crystal  space group  system  method  remark  result
ScRhAu2  I4/mmm  -  mTASK  -  density of states N(E) averaged over approximately EF ± 0.2 eV 0.281 states/eV per atom; ⟨vF⟩ 4.873 10⁵ m/s
Hf2VS4Se2  C2/m  ultrathin sheet, 1-layer slab  rVV10  -  density of states N(E) averaged over approximately EF ± 0.2 eV 0.469 states/eV per atom; spin polarization ratio near the Fermi energy 89.20 %; largest local spin magnetic moment μ_spin 1.102 Bohr magnetons
Ba2InO4  I4/mmm  -  SG4  -  density of states N(E) averaged over approximately EF ± 0.2 eV 1.196 states/eV per atom
Sc2HfCu  P4/mmm  (110) surface, 6.7 Å film  r2SCAN  -  density of states N(E) averaged over approximately EF ± 0.2 eV 1.266 states/eV per atom
Y4PdCu2Zn  -  (11-20) film, about 7 Å thick ({110} on the underlying cubic axes), with Au for the outermost Cu  HSE06  -  density of states N(E) averaged over approximately EF ± 0.2 eV 0.642 states/eV per atom
CsCuCoS2  I-4m2  -  r2SCAN  -  density of states N(E) averaged over approximately EF ± 0.2 eV 0.625 states/eV per atom; spin polarization ratio near the Fermi energy -99.69 %; largest local spin magnetic moment μ_spin 2.219 Bohr magnetons
V4GaGeC2  P-6m2  (11-20) face, film thickness 5.9 Å  LDA  -  density of states N(E) averaged over approximately EF ± 0.2 eV 0.858 states/eV per atom
CuInSn  P42/mmc  (101) surface, 14.6 Å film  r2SCAN+SOC  doubtful  density of states N(E) averaged over approximately EF ± 0.2 eV 0.356 states/eV per atom
WMo2O8  P-3m1  ultrathin sheet, 2-layer stack  r2SCAN  -  density of states N(E) averaged over approximately EF ± 0.2 eV 0.253 states/eV per atom
Ta3W2Ru  P4/mmm  (110) face, film thickness 4.5 Å  PBEsol  doubtful  density of states N(E) averaged over approximately EF ± 0.2 eV 1.244 states/eV per atom
Co8Sn  I4/mmm  -  LDA  -  density of states N(E) averaged over approximately EF ± 0.2 eV 1.034 states/eV per atom; spin polarization ratio near the Fermi energy -62.33 %; largest local spin magnetic moment μ_spin 1.561 Bohr magnetons
Mg4LaIr2  P4_2/mnm  (001) face, film thickness 10.0 Å  v2-sregTM  -  density of states N(E) averaged over approximately EF ± 0.2 eV 0.458 states/eV per atom
CeGaO3  Pnma  (100) face, film thickness 5.5 Å  PBEsol  -  density of states N(E) averaged over approximately EF ± 0.2 eV 1.529 states/eV per atom; spin polarization ratio near the Fermi energy 94.93 %; largest local spin magnetic moment μ_spin 0.799 Bohr magnetons
Y2Sb  P4/nmm  (100) face, film thickness 11.0 Å  HSE06  -  density of states N(E) averaged over approximately EF ± 0.2 eV 0.860 states/eV per atom
La2Pd2Cu  Immm  (100) face, film thickness 4.5 Å  PBEsol  doubtful  density of states N(E) averaged over approximately EF ± 0.2 eV 0.902 states/eV per atom
HfCrP  -  film, in (001) orientation,, approximately 8 Å thick, with Nb on the outermost Hf sites  PBEsol  doubtful  density of states N(E) averaged over approximately EF ± 0.2 eV 0.837 states/eV per atom; spin polarization ratio near the Fermi energy 3.30 %; largest local spin magnetic moment μ_spin 1.224 Bohr magnetons
CoCr2Se4  C2/m  (110) face, film thickness 6.8 Å  r2SCAN  -  density of states N(E) averaged over approximately EF ± 0.2 eV 0.271 states/eV per atom; spin polarization ratio near the Fermi energy 88.95 %; largest local spin magnetic moment μ_spin 3.148 Bohr magnetons
MgAgBi  P4/nmm  (001) face, film thickness 13.7 Å  LDA  -  density of states N(E) averaged over approximately EF ± 0.2 eV 0.222 states/eV per atom
La2IrPd  Fm-3m  (110) face, film thickness 10.1 Å  SOGGA  doubtful  density of states N(E) averaged over approximately EF ± 0.2 eV 0.602 states/eV per atom
ScPd2In7  I4/mmm  (100) face, film thickness 6.8 Å  BEEF-vdW  -  density of states N(E) averaged over approximately EF ± 0.2 eV 0.666 states/eV per atom
CaRhSn2  -  film, in (001) orientation,, approximately 15 Å thick, with Ga on the outermost Sn sites  HSE06  -  density of states N(E) averaged over approximately EF ± 0.2 eV 0.323 states/eV per atom
Mg2LaAu4Zn  R-3m  (10-10) surface, 5.2 Å film  r2SCAN+D3(BJ)  -  density of states N(E) averaged over approximately EF ± 0.2 eV 0.489 states/eV per atom
Ag2Cu3  P4/nmm  (110) face, film thickness 8.1 Å  r2SCAN  -  density of states N(E) averaged over approximately EF ± 0.2 eV 0.288 states/eV per atom
NiTeS2  R-3m  (11-20) surface, 3.4 Å film  r2SCAN-L  -  density of states N(E) averaged over approximately EF ± 0.2 eV 0.743 states/eV per atom
IrPtSn4  P4/mmm  -  vdW-DF-cx  -  density of states N(E) averaged over approximately EF ± 0.2 eV 0.243 states/eV per atom
HfZrN2  P-6m2  (11-20) surface, 4.7 Å film  r2SCAN  -  density of states N(E) averaged over approximately EF ± 0.2 eV 0.636 states/eV per atom
Ta3Mo2Rh  Cmmm  -  vdW-DF-cx  -  density of states N(E) averaged over approximately EF ± 0.2 eV 0.454 states/eV per atom
Pt3Ag2  -  film, in (0001) orientation,, approximately 12 Å thick, with Ni on the outermost Pt sites  HSE12s  doubtful: the run may have ended in a false, metastable or unconverged electronic or spin state  density of states N(E) averaged over approximately EF ± 0.2 eV 0.286 states/eV per atom; spin polarization ratio near the Fermi energy -2.19 %; largest local spin magnetic moment μ_spin 1.000 Bohr magnetons
Sc5IrNi4  P4/mmm  (101) face, film thickness 9.2 Å  HSEsol+SOC  -  density of states N(E) averaged over approximately EF ± 0.2 eV 0.442 states/eV per atom
Ta3Mo5  I4mm  (100) face, film thickness 11.2 Å  HSE06  -  density of states N(E) averaged over approximately EF ± 0.2 eV 0.570 states/eV per atom
La3Al2Sn2  Immm  (100) face, film thickness 8.8 Å  r2SCAN  -  density of states N(E) averaged over approximately EF ± 0.2 eV 0.856 states/eV per atom
MoAs2  Cmc2_1  -  r2SCAN  -  density of states N(E) averaged over approximately EF ± 0.2 eV 0.170 states/eV per atom